First-principles data

Calculations on the (10-10) face of Ca2PbF6 (P-3m1, no. 164) (t_film = 10.3 Å) with PBEsol yield a computed band gap of 4.67 eV. With PBEsol, we obtain for IrMoO4 (P21/c, no. 14) (remark: doubtful) a largest spin moment on one atom of 0.878 μB. With PBEsol, we obtain for a neutral P vacancy in Y2PCl3 (P4/mmm) (24-atom cell) (remark: doubtful) a density of states within about 0.4 eV of the Fermi level of 0.210 states/eV per atom. Calculations on SnAlNb6 (Pm-3, no. 200) with LAK yield a density of states within about 0.4 eV of the Fermi level of 1.101 states/eV per atom. Calculations on the (110) surface of L10 NiZn (P4/mmm) (11.5 Å film) with WC yield a work function of 4.45 eV. With PET-MAD-S 1.6 (machine-learned potential), we obtain for the (11-20) face of MgGeN2 (R3m, no. 160) (t_film = 6.4 Å) a surface energy of 1.36 J/m². Calculations on a sheet of HfZrSe2Te2 (Cm) (1 layer) with rev-vdW-DF2 yield a cleavage energy of 0.35 J/m². Calculations on a freestanding sheet of SnSSe (C2/m, no. 12) (1-layer slab) with PBE+D3 yield an electron affinity of 5.34 eV. Calculations on CuSrO2 (Cmcm, no. 63) with PBE yield a density of states within about 0.4 eV of the Fermi level of 0.171 states/eV per atom. Calculations on Na5Rb6CsO12 (Pmm2, no. 25) with PBEsol yield an energy of formation of -1.03 eV per atom. Calculations on ordered YGa0.5Sc4.5N6 (C2/m, no. 12) with PBE yield an energy of formation of -1.67 eV per atom. Calculations on Al2GaN2As (P21, no. 4) with PBE yield a shear modulus (Hill average) of 72.91 GPa and a Young's modulus (Hill average) of 184.1 GPa.